First-principles data

We ran HSE06 hybrid DFT on a Si dangling bond (backed by two Si and one O) with added O near the interface of HfO2/SiO2 on Si(001) (0.5 Å into the Si from interface 4, the lower (001) face of Si against SiO2) (remark: one site in one model) and found that its net spin moment of the cell at charge 0 is 1 μB, its O–Si bond length, the shortest bond of the O atom, in charge state 0 is 1.536 Å, its IAO charge of the O atom, charge state 0 is -0.90 e and its maximum Hirshfeld spin moment on a single atom (O), charge state 0 is 0.14 μB.
We ran HSE06 hybrid DFT on an O vacancy plus H close to the interface between monoclinic-phase HfO2(001) and amorphous SiO2 (0.5 Å into the monoclinic HfO2 from interface 2) (remark: one site in one model) and found that its net spin moment of the cell at charge +1 is 0.00 μB, its H–Si bond length, the shortest bond of the H atom, in charge state +1 is 1.552 Å and its IAO charge of the H atom, charge state +1 is -0.27 e.
When interstitial C near the polar-face SiO2/4H-SiC interfaces, model 3 (0.6 Å into the amorphous SiO2 from interface 2, the C face, (000-1), of 4H-SiC against SiO2, bonded to 1 C + 1 O at charge +2, bonded to 1 C + 1 H + 1 O + 1 Si at charge -2) is calculated with HSE06 hybrid DFT (remark: one site in one model), the net spin moment of the cell at charge 0 is 0.00 μB, the C–O bond length, the shortest bond of the C atom, in charge state 0 is 1.218 Å and the IAO charge of the C atom, charge state 0 is 0.10 e.
When Fe_In defect near the interface between amorphous HfO2 and the amorphous In3GaZn2O8 beneath it (0.7 Å into the amorphous In3GaZn2O8 from interface 2, at a site bonded to 6 O) is calculated with HSE06 hybrid DFT (remark: one site in one model), the net spin moment of the cell at charge 0 is 5 μB, the Fe–O bond length, the shortest bond of the Fe atom, in charge state 0 is 1.891 Å, the IAO charge of the Fe atom, charge state 0 is 1.80 e and the maximum Hirshfeld spin moment on a single atom (Fe), charge state 0 is 4.20 μB.
We ran HSE06 hybrid DFT on an As vacancy near the interface of HfO2 on In-terminated InAs(001) (1.9 Å into the InAs from interface 1, the upper cation-terminated (001) face of InAs against HfO2, at a site bonded to 4 In) (remark: one site in one model) and found that its net spin moment of the cell at charge -4 is 1 μB, its smallest In-In interatomic distance across the vacant site (charge state -4) is 3.08 Å and its maximum Hirshfeld spin moment on a single atom (In), charge state -4 is 0.16 μB.
When N_O with added F near the a-SiO2/a-InGaZnO4 interface (3.0 Å into the amorphous InGaZnO4 from interface 1) is calculated with HSE06 hybrid DFT (remark: one site in one model; its depth differs with its charge), the net spin moment of the cell at charge +5 is 1 μB and the maximum Hirshfeld spin moment on a single atom (N), charge state +5 is 0.38 μB.
When a Si vacancy near the interface of nitrided SiO2 on Si(110) (8.4 Å into the Si from interface 1, at a site bonded to 4 Si) is calculated with HSE06 hybrid DFT (remark: one site in one model), the net spin moment of the cell at charge +2 is 0.00 μB and the smallest Si-Si interatomic distance across the vacant site (charge state +2) is 3.90 Å.
When an O-substituted N dangling bond with two Si back-bonds near the Si3N4/polar GaN interfaces (2.5 Å into the amorphous Si3N4 from interface 2, the N face, (000-1), of GaN against Si3N4) is calculated with HSE06 hybrid DFT (remark: one site in one model), the net spin moment of the cell at charge +1 is 1 μB, the O–Si bond length, the shortest bond of the O atom, in charge state +1 is 1.607 Å, the IAO charge of the O atom, charge state +1 is -0.78 e and the maximum Hirshfeld spin moment on a single atom (O), charge state +1 is 0.43 μB.